DFT results

With DFT (r2SCAN), we obtain for WPtNi2Ge2 (P4mm) a cell volume per atom of 14 Å³/atom.